Simulation summary

PET-OMat-S (machine-learned potential) run on ZrPd4Al3 (R-3m) (remark: without LO-TO splitting) finished: top zone-centre optical mode = 328 cm⁻¹
MEAM (force field) run on NiCu8 (I4/mmm) (remark: without LO-TO splitting) finished: top zone-centre optical mode = 236 cm⁻¹
PET-MAD-S 1.6 (machine-learned potential) run on Cu2SnS3 (Cmc21) (remark: without LO-TO splitting) finished: top zone-centre optical mode = 355 cm⁻¹
PET-OMAD-S (machine-learned potential) run on Al4Ga2La (Cmmm, #65) (remark: without LO-TO splitting) finished: top zone-centre optical mode = 282 cm⁻¹
PBEsol run on Sn6CuCo (R-3, #148) (remark: without LO-TO splitting) finished: top zone-centre optical mode = 247 cm⁻¹
SevenNet-l3i5 (machine-learned potential) run on PtBaTe (P63/mmc, #194) (remark: without LO-TO splitting) finished: top zone-centre optical mode = 123 cm⁻¹
PBEsol run on VTi2O6 (Pnnm, #58) (remark: without LO-TO splitting) finished: top zone-centre optical mode = 715 cm⁻¹
PBEsol run on PbAg2Br4 (C2/m, #12) (remark: without LO-TO splitting) finished: top zone-centre optical mode = 163 cm⁻¹
SevenNet-0 (machine-learned potential) run on In2TaTi (P4/mmm, #123) (remark: without LO-TO splitting) finished: top zone-centre optical mode = 197 cm⁻¹
MACE-MPA-0 (machine-learned potential) run on Ni3Pd3Co (R3m, #160) (remark: without LO-TO splitting) finished: top zone-centre optical mode = 258 cm⁻¹
MACE-MPA-0 (machine-learned potential) run on IrTiGe (P-6m2, #187) (remark: without LO-TO splitting) finished: top zone-centre optical mode = 258 cm⁻¹
PET-OMat-S (machine-learned potential) run on PtPS (P213, #198) (remark: without LO-TO splitting) finished: top zone-centre optical mode = 382 cm⁻¹
PBEsol run on Pt2RhTi3 (P4/mmm, #123) (remark: without LO-TO splitting) finished: top zone-centre optical mode = 280 cm⁻¹
PBEsol run on YIr2P2 (P4/nmm) (remark: without LO-TO splitting) finished: top zone-centre optical mode = 473 cm⁻¹
PBEsol run on CoCu7 (P21/m) (remark: without LO-TO splitting) finished: top zone-centre optical mode = 275 cm⁻¹
MACE-MPA-0+D3(BJ) (machine-learned potential) run on AlInSc2N4 (P4/mmm, #123) (remark: without LO-TO splitting) finished: top zone-centre optical mode = 703 cm⁻¹
r2SCAN run on PdCo4 (P-3m1, #164) (remark: without LO-TO splitting) finished: top zone-centre optical mode = 296 cm⁻¹
PET-MAD-S 1.6 (machine-learned potential) run on AlInPt4Y2 (P-3m1, #164) (remark: without LO-TO splitting) finished: top zone-centre optical mode = 248 cm⁻¹
PBEsol run on GaAg3Au3 (P63/m, #176) (remark: without LO-TO splitting) finished: top zone-centre optical mode = 165 cm⁻¹
PET-MAD-S 1.6 (machine-learned potential) run on Ag2YLa (Fm-3m, #225) (remark: without LO-TO splitting) finished: top zone-centre optical mode = 120 cm⁻¹
PET-OMAD-S (machine-learned potential) run on PtRh2Ru (I-4m2, #119) (remark: without LO-TO splitting) finished: top zone-centre optical mode = 215 cm⁻¹
PBEsol run on Ga3NAsSb (Cm, #8) (remark: without LO-TO splitting) finished: top zone-centre optical mode = 568 cm⁻¹
PET-OMat-S (machine-learned potential) run on Al3PtRu4Ti2 (R3m, #160) (remark: without LO-TO splitting) finished: top zone-centre optical mode = 320 cm⁻¹
PET-MAD-S 1.6 (machine-learned potential) run on ordered Sr0.5Ca0.5Sn3 (R-3m, #166) (remark: without LO-TO splitting) finished: top zone-centre optical mode = 155 cm⁻¹